Relaxed structures from a DFT study of interstitial Li at the Ga core of the 90° Shockley partial in GaAs (F-43m)

They can include metastable forms and reference structures, such as a clean host or a free molecule. Learned potentials proposed many of the starting structures, and made any amorphous part.

The defect in the dipole's cell (As288Ga288Li, charge +3), relaxed in r2SCAN:
577
Lattice="19.6274 -19.6999 0.0151 21.968 19.6999 -0.0305 0 0 16.0337" pbc="T T T"
Ga 17.997 -12.711 0.007
As 10.98 -10.266 0.02
As 17.968 -10.251 0.008
Ga 20.286 -9.434 0.006
As 20.325 -6.975 0.011
As 27.201 -6.985 0.002
Ga 8.592 -6.158 0.019
Ga 15.712 -6.161 0.006
Ga 22.642 -6.151 0.006
Ga 29.505 -6.197 0.022
As 8.485 -3.688 0.012
As 15.848 -3.699 0.018
As 22.765 -3.692 0.007
As 29.562 -3.742 0.015
Ga 3.815 -2.873 0.004
Ga 18.21 -2.874 0.008
Ga 25.086 -2.862 -0.003
As 3.504 -0.412 0.019
As 18.539 -0.428 0.019
As 35.447 2.824 -0.002
As 21.148 2.874 0.003
As 14.379 3.015 0.021
Ga 23.483 3.709 -0.003
Ga 16.668 3.768 0.023
Ga 9.86 3.856 0.008
As 30.602 6.096 0.029
As 16.719 6.197 0.016
As 23.586 6.162 0
Ga 32.938 6.943 -0.003
Ga 12.149 7.013 0.001
Ga 19.018 7 0.005
Ga 25.916 6.97 0.002
As 12.138 9.434 -0.004
As 19.029 9.443 0.005
As 25.948 9.432 -0.003
Ga 14.438 10.219 0.034
Ga 28.273 10.243 0.008
Ga 21.328 10.267 -0.006
As 21.286 12.722 -0.013
As 28.243 12.713 -0.01
Ga 16.692 13.468 -0.009
Ga 23.588 13.542 -0.017
Ga 18.851 16.799 -0.026
Ga 7.899 0.491 0.051
Ga 30.588 3.611 0.084
As 14.407 12.653 0.072
Ga 31.873 -3.016 0.216
Ga 13.93 0.644 0.325
As 32.431 -0.627 0.723
Ga 11.677 0.625 1.399
As 34.725 -0.618 1.734
As 12.256 -3.598 1.889
Ga 24.331 0.427 1.936
Ga 39.283 0.433 1.949
As 10.987 2.945 1.93
As 21.981 19.276 1.947
As 16.985 -16.816 2.001
Ga 19.285 -15.982 2.003
As 19.169 -13.531 2.005
As 26.042 -13.487 1.988
Ga 14.47 -12.753 2.014
Ga 21.47 -12.709 2.004
As 14.467 -10.269 2.014
As 21.437 -10.256 2.006
As 28.303 -10.232 1.999
Ga 30.616 -9.493 2.011
Ga 9.815 -9.412 2.028
Ga 16.8 -9.44 2.016
Ga 23.737 -9.428 2.006
As 30.607 -7.071 2.013
As 16.842 -6.97 2.027
As 23.767 -6.978 2.008
As 9.827 -6.915 2.018
Ga 19.18 -6.155 2.017
Ga 26.072 -6.17 2.004
Ga 12.177 -6.087 1.962
As 5.024 -3.676 2.018
As 19.309 -3.693 2.028
As 26.165 -3.715 2.002
Ga 35.107 -3.036 2.005
Ga 21.649 -2.857 2.008
Ga 28.47 -2.932 2.015
Ga 14.7 -2.814 1.995
As 28.788 -0.477 1.951
As 21.973 -0.41 1.992
Ga 4.646 0.436 2.036
As 4.231 2.878 1.988
As 17.732 2.877 2.021
As 24.64 2.872 1.991
Ga 34.155 3.567 2.004
Ga 20.038 3.708 2.013
Ga 27.014 3.666 1.998
Ga 6.468 3.781 1.979
Ga 13.229 3.847 1.997
As 27.09 6.134 2
As 34.102 6.067 1.992
As 20.136 6.159 2.009
As 13.281 6.257 2.017
Ga 29.437 6.932 2.039
Ga 8.691 7.049 1.97
Ga 15.589 7 2.021
Ga 22.445 6.989 2.005
As 15.588 9.43 2.031
As 22.476 9.446 2.001
As 29.462 9.421 2.012
Ga 17.879 10.247 2.011
Ga 24.79 10.266 1.999
As 17.837 12.692 2.006
As 24.762 12.729 1.991
Ga 20.121 13.526 1.993
Ga 27.077 13.558 1.998
As 20.009 15.979 1.976
Ga 22.287 16.817 1.968
Ga 32.893 -6.296 2.119
Ga 7.335 -2.802 2.061
As 15.234 -0.404 2.089
Ga 17.523 0.426 2.05
As 31.71 2.767 2.136
As 32.855 -3.868 2.241
As 7.037 -0.339 2.16
Ga 31.034 0.394 2.454
As 11.789 -0.38 3.676
Ga 11.176 -2.766 3.932
As 38.081 -0.43 3.892
Ga 27.643 0.403 3.906
Ga 35.694 0.414 3.868
Ga 9.852 3.831 3.947
As 9.849 6.253 3.949
As 20.434 -16.822 4.006
Ga 22.716 -15.984 4.009
As 15.675 -13.543 4.012
As 22.613 -13.537 4.007
Ga 17.995 -12.717 4.009
Ga 24.897 -12.705 4.006
As 10.982 -10.273 4.024
As 17.969 -10.258 4.015
As 24.861 -10.264 4.009
Ga 27.153 -9.46 4.006
Ga 13.303 -9.402 4.01
Ga 20.287 -9.438 4.011
As 20.325 -6.981 4.017
As 27.156 -7.033 4.011
As 13.325 -6.91 3.998
Ga 29.467 -6.328 4.016
Ga 22.639 -6.152 4.012
Ga 15.681 -6.118 4.027
Ga 8.665 -6.02 4.023
As 29.46 -3.916 4.004
As 36.239 -3.767 4.028
As 22.758 -3.697 4.012
As 15.78 -3.648 4.044
As 8.695 -3.504 4.02
Ga 3.775 -2.882 4.005
Ga 25.074 -2.875 4.004
Ga 18.167 -2.849 4.028
As 3.439 -0.425 3.976
As 25.342 -0.422 3.98
Ga 1.119 0.426 3.968
Ga 20.882 0.425 4.032
As 28.15 2.825 4.026
As 14.299 2.877 3.972
As 21.162 2.873 4.012
As 35.418 2.855 3.99
As 7.577 3.009 3.981
Ga 16.596 3.697 4.015
Ga 23.495 3.704 4
Ga 37.753 3.699 3.97
As 16.689 6.146 4.02
As 23.6 6.164 4.003
Ga 32.94 6.932 4.005
Ga 12.141 7.035 4.015
Ga 18.991 6.968 4.011
Ga 25.93 6.982 4.001
As 19.016 9.417 4.009
As 12.132 9.456 4.016
As 25.97 9.452 3.998
Ga 14.444 10.203 4.043
Ga 21.313 10.25 4.005
Ga 28.3 10.287 4.006
As 21.273 12.705 3.997
As 28.304 12.775 3.993
Ga 16.692 13.484 4.018
Ga 23.572 13.527 3.991
As 23.453 15.982 3.976
Ga 18.852 16.818 3.972
As 18.53 -0.407 4.091
Ga 14.079 0.409 4.074
Ga 30.572 3.604 4.132
As 30.597 6.09 4.071
As 14.425 12.628 4.081
Ga 31.669 -3.042 4.245
Ga 8.074 0.623 4.248
As 31.153 -0.64 4.772
Ga 10.304 0.618 5.312
As 28.85 -0.624 5.764
As 34.782 -0.482 5.918
Ga 39.238 0.419 5.909
As 10.949 2.931 5.908
As 21.961 19.28 5.93
As 16.956 -16.826 6.007
Ga 19.262 -15.993 6.007
As 19.156 -13.539 6.015
As 26.041 -13.491 6.017
Ga 14.506 -12.704 6.018
Ga 21.459 -12.716 6.012
As 21.428 -10.263 6.017
As 14.482 -10.233 6.012
As 28.307 -10.246 6.005
Ga 30.61 -9.472 6.034
Ga 9.815 -9.411 6.025
Ga 16.813 -9.424 6.017
Ga 23.727 -9.438 6.012
As 16.85 -6.962 6.019
As 23.754 -6.991 6.017
As 30.605 -7.047 6.042
As 9.826 -6.915 6.02
Ga 19.185 -6.151 6.02
Ga 26.058 -6.198 6.018
Ga 12.167 -6.064 6.016
As 26.127 -3.754 6.016
As 4.992 -3.711 5.998
As 19.311 -3.694 6.023
As 12.224 -3.57 6.02
Ga 28.426 -3.027 5.989
Ga 21.651 -2.862 6.018
Ga 35.081 -2.944 6.015
Ga 7.289 -2.822 5.99
As 6.731 -0.408 6.016
As 21.976 -0.416 6.035
Ga 4.454 0.426 6.009
Ga 24.302 0.438 6.007
As 4.226 2.884 5.996
As 17.704 2.868 6.021
As 24.621 2.881 6.014
Ga 13.239 3.73 5.976
Ga 20.025 3.693 6.012
Ga 26.979 3.694 6.003
Ga 34.237 3.685 6.033
Ga 6.479 3.776 5.995
As 20.128 6.149 6.014
As 34.156 6.147 6.007
As 13.263 6.172 5.998
As 27.078 6.154 6.013
Ga 8.701 7.023 5.963
Ga 15.563 6.97 6.023
Ga 22.441 6.975 6.007
Ga 29.421 6.961 6.046
As 15.577 9.406 6.043
As 22.47 9.432 6.006
As 29.456 9.439 6.018
Ga 17.873 10.223 6.013
Ga 24.784 10.248 6.002
As 17.84 12.667 6.009
As 24.748 12.708 5.993
Ga 20.116 13.526 5.998
Ga 27.06 13.531 5.988
As 20.002 15.983 5.982
Ga 22.279 16.82 5.976
Ga 32.901 -6.287 6.094
Ga 14.637 -2.789 6.067
Ga 17.34 0.428 6.086
As 31.911 2.82 6.149
As 32.869 -3.855 6.173
As 14.946 -0.341 6.214
Ga 32.555 0.44 6.457
As 10.172 -0.389 7.621
Ga 10.802 -2.779 7.915
As 25.507 -0.422 7.943
Ga 27.902 0.416 7.899
Ga 35.932 0.388 7.875
Ga 9.863 3.806 7.9
As 20.423 -16.824 8.013
Ga 22.705 -15.983 8.002
As 15.678 -13.534 8.023
As 22.616 -13.532 8.015
Ga 17.997 -12.71 8.022
Ga 24.894 -12.671 8.006
As 10.98 -10.261 8.033
As 17.968 -10.251 8.023
As 24.877 -10.232 8.017
Ga 13.307 -9.416 8.021
Ga 20.285 -9.433 8.022
Ga 27.18 -9.431 8.009
As 20.323 -6.975 8.026
As 27.201 -6.987 8.021
As 13.344 -6.933 8.006
Ga 22.641 -6.151 8.023
Ga 29.506 -6.198 8.039
Ga 8.588 -6.143 8.018
Ga 15.697 -6.142 8.027
As 36.229 -3.795 8.002
As 8.499 -3.68 8.002
As 15.818 -3.681 8.029
As 22.765 -3.692 8.022
As 29.564 -3.742 8.031
Ga 3.791 -2.888 8.006
Ga 18.184 -2.866 8.031
Ga 25.085 -2.862 8.015
As 3.397 -0.436 8.019
As 38.23 -0.439 7.954
Ga 1.065 0.418 8.002
Ga 7.889 0.436 7.959
Ga 20.842 0.425 8.021
As 35.446 2.822 8.015
As 7.629 2.898 7.968
As 21.14 2.87 8.023
As 28.188 2.854 7.983
As 14.366 3.004 8.014
Ga 23.476 3.706 8.016
Ga 37.754 3.709 7.998
Ga 16.654 3.759 8.021
As 30.603 6.098 8.044
As 9.842 6.227 7.959
As 16.713 6.19 8.028
As 23.583 6.159 8.017
Ga 32.939 6.947 8.012
Ga 12.143 6.998 7.992
Ga 19.01 6.993 8.018
Ga 25.914 6.968 8.018
As 12.135 9.422 8.007
As 19.023 9.437 8.021
As 25.946 9.428 8.012
Ga 14.434 10.213 8.045
Ga 28.271 10.243 8.021
Ga 21.321 10.259 8.009
As 21.276 12.713 8.004
As 28.241 12.71 8
Ga 16.69 13.465 8.007
Ga 23.576 13.53 7.996
As 23.46 15.986 7.983
Ga 18.849 16.797 7.99
As 18.506 -0.42 8.05
Ga 30.59 3.613 8.1
As 14.406 12.648 8.087
Ga 31.875 -3.016 8.232
Ga 13.923 0.622 8.287
As 32.434 -0.627 8.739
Ga 11.638 0.677 9.226
As 34.728 -0.62 9.752
As 12.208 -3.535 9.901
As 10.989 2.965 9.88
Ga 6.475 3.769 9.928
As 16.981 -16.818 10.021
Ga 19.28 -15.982 10.02
As 19.167 -13.532 10.023
As 26.042 -13.498 9.999
Ga 14.469 -12.752 10.028
Ga 21.467 -12.708 10.018
As 14.466 -10.267 10.023
As 21.437 -10.256 10.022
As 28.306 -10.252 10.01
Ga 30.616 -9.501 10.02
Ga 9.815 -9.412 10.039
Ga 16.8 -9.442 10.03
Ga 23.737 -9.429 10.022
As 30.606 -7.078 10.028
As 16.842 -6.972 10.035
As 23.769 -6.979 10.025
As 9.824 -6.915 10.019
Ga 19.18 -6.157 10.032
Ga 26.073 -6.172 10.021
Ga 12.161 -6.044 9.975
As 4.994 -3.706 10.024
As 19.311 -3.696 10.036
As 26.167 -3.717 10.018
Ga 35.107 -3.038 10.023
Ga 7.315 -2.889 10.038
Ga 21.65 -2.859 10.023
Ga 28.471 -2.933 10.031
Ga 14.659 -2.82 10.009
As 28.792 -0.478 9.966
As 6.895 -0.43 10.003
As 21.973 -0.412 10.008
Ga 4.517 0.432 10.002
Ga 24.332 0.427 9.953
Ga 39.269 0.43 9.979
As 4.228 2.882 9.994
As 17.711 2.875 10.033
As 24.64 2.872 10.008
Ga 34.155 3.567 10.021
Ga 20.026 3.702 10.029
Ga 27.014 3.665 10.015
Ga 13.231 3.857 9.978
As 27.089 6.134 10.016
As 34.101 6.067 10.007
As 20.127 6.154 10.024
As 13.277 6.262 10.02
Ga 8.698 7.023 9.957
Ga 15.587 7 10.031
Ga 22.438 6.982 10.021
As 15.585 9.429 10.046
As 22.469 9.438 10.017
As 29.461 9.42 10.025
Ga 17.877 10.245 10.026
Ga 24.783 10.254 10.014
As 17.833 12.69 10.023
As 24.749 12.714 10.005
Ga 20.118 13.522 10.01
Ga 27.063 13.532 10.005
As 20.004 15.975 9.995
Ga 22.281 16.813 9.987
As 21.961 19.271 9.986
Ga 32.892 -6.3 10.134
As 15.146 -0.403 10.126
Ga 17.467 0.428 10.081
Ga 29.438 6.931 10.054
As 31.71 2.767 10.152
As 32.855 -3.871 10.258
Ga 31.037 0.393 10.469
As 11.507 -0.305 11.744
As 38.076 -0.432 11.922
Ga 27.648 0.403 11.92
Ga 35.69 0.412 11.889
Ga 9.906 3.815 11.889
As 20.439 -16.822 12.023
Ga 22.72 -15.979 12.018
As 15.675 -13.545 12.027
As 22.613 -13.536 12.023
Ga 17.995 -12.72 12.026
Ga 24.898 -12.709 12.015
As 10.98 -10.275 12.038
As 17.97 -10.262 12.028
As 24.864 -10.269 12.024
Ga 27.158 -9.471 12.017
Ga 13.302 -9.41 12.019
Ga 20.288 -9.442 12.027
As 20.328 -6.985 12.03
As 27.158 -7.041 12.025
As 13.327 -6.911 11.994
Ga 29.468 -6.332 12.031
Ga 22.642 -6.154 12.027
Ga 8.656 -6.068 12.026
Ga 15.689 -6.136 12.041
As 29.46 -3.919 12.02
As 36.238 -3.77 12.046
As 15.797 -3.666 12.029
As 22.763 -3.7 12.024
As 8.662 -3.553 12.02
Ga 3.778 -2.895 12.021
Ga 18.182 -2.859 12.039
Ga 25.078 -2.876 12.018
Ga 11.096 -2.78 11.959
As 3.445 -0.434 12.009
As 25.348 -0.424 11.993
Ga 1.116 0.425 12.001
Ga 20.885 0.426 12.043
Ga 7.554 0.657 12.014
As 28.151 2.825 12.042
As 14.271 2.909 11.99
As 21.158 2.873 12.026
As 35.417 2.854 12.008
As 7.6 3.041 11.985
Ga 16.596 3.702 12.029
Ga 23.495 3.703 12.016
Ga 37.752 3.697 11.987
As 9.841 6.237 11.961
As 16.682 6.151 12.037
As 23.597 6.162 12.019
Ga 32.94 6.93 12.021
Ga 12.139 7.029 12.021
Ga 18.99 6.967 12.027
Ga 25.928 6.977 12.018
As 12.127 9.45 12.031
As 19.014 9.417 12.026
As 25.965 9.446 12.015
Ga 21.313 10.249 12.021
Ga 28.295 10.273 12.022
As 21.272 12.704 12.014
As 28.291 12.759 12.007
Ga 16.69 13.481 12.035
Ga 23.572 13.524 12.007
As 23.453 15.98 11.994
Ga 18.851 16.816 11.992
As 18.525 -0.414 12.093
Ga 13.993 0.465 12.087
Ga 30.572 3.603 12.148
As 30.596 6.089 12.087
Ga 14.441 10.199 12.058
As 14.422 12.625 12.098
Ga 31.669 -3.044 12.261
As 31.153 -0.641 12.788
Ga 10.696 0.779 13.735
As 28.851 -0.625 13.78
As 34.777 -0.483 13.937
Ga 39.245 0.421 13.934
As 16.961 -16.824 14.024
Ga 19.269 -15.992 14.026
As 19.158 -13.539 14.033
As 26.046 -13.488 14.031
Ga 14.506 -12.711 14.032
Ga 21.461 -12.717 14.032
As 21.429 -10.264 14.034
As 28.31 -10.25 14.02
As 14.484 -10.241 14.022
Ga 9.814 -9.428 14.044
Ga 16.816 -9.435 14.032
Ga 23.729 -9.44 14.027
As 16.859 -6.973 14.031
As 23.755 -6.993 14.033
As 9.816 -6.929 14.04
Ga 12.174 -6.154 14.033
Ga 19.193 -6.159 14.034
Ga 26.059 -6.2 14.031
As 26.127 -3.756 14.031
As 5 -3.705 14.02
As 19.324 -3.702 14.032
As 12.228 -3.631 14.016
Ga 28.426 -3.028 14.005
Ga 7.318 -2.883 13.999
Ga 21.662 -2.864 14.031
Ga 35.08 -2.945 14.032
As 21.988 -0.418 14.039
Ga 4.516 0.439 14.008
Ga 24.311 0.438 14.017
As 4.24 2.889 14.007
As 17.702 2.886 14.04
As 24.623 2.881 14.028
As 10.943 3.115 13.979
Ga 20.033 3.699 14.028
Ga 26.981 3.693 14.019
Ga 6.486 3.782 14.044
Ga 13.304 3.786 14.024
As 34.154 6.146 14.024
As 13.267 6.212 14.025
As 20.129 6.154 14.031
As 27.078 6.153 14.03
Ga 8.707 7.018 13.988
Ga 15.577 6.985 14.045
Ga 22.444 6.978 14.023
As 22.473 9.436 14.023
As 29.453 9.435 14.036
Ga 17.879 10.229 14.031
Ga 24.788 10.251 14.019
As 17.843 12.672 14.027
As 24.753 12.714 14.011
Ga 20.121 13.53 14.016
Ga 27.069 13.53 14.008
As 20.008 15.986 14
Ga 22.288 16.823 13.998
As 21.975 19.282 13.965
Ga 30.612 -9.473 14.052
As 30.604 -7.048 14.059
Ga 32.901 -6.288 14.112
Ga 14.719 -2.842 14.066
As 6.887 -0.418 14.051
Ga 17.398 0.448 14.094
Ga 34.235 3.684 14.05
Ga 29.421 6.957 14.064
As 15.581 9.418 14.061
As 32.868 -3.856 14.19
As 14.95 -0.337 14.216
As 31.91 2.82 14.166
Li 12.495 -1.099 14.393
Ga 32.551 0.439 14.475
As 10.198 -0.439 15.806
Ga 27.902 0.415 15.915
Ga 35.93 0.389 15.891
As 20.436 -16.823 16.027
Ga 22.719 -15.986 16.035
As 15.679 -13.533 16.04
As 22.622 -13.534 16.032
Ga 24.898 -12.67 16.032
As 24.878 -10.231 16.031
Ga 13.314 -9.442 16.035
Ga 27.18 -9.429 16.025
As 13.361 -6.963 16.027
As 36.23 -3.793 16.019
Ga 10.815 -2.918 15.983
As 25.506 -0.422 15.959
As 38.227 -0.438 15.969
Ga 1.13 0.424 16.013
Ga 20.867 0.428 16.023
As 7.633 2.935 16.023
As 28.187 2.853 16
Ga 37.756 3.71 16.014
As 9.841 6.265 16.005
As 23.48 16 16.001
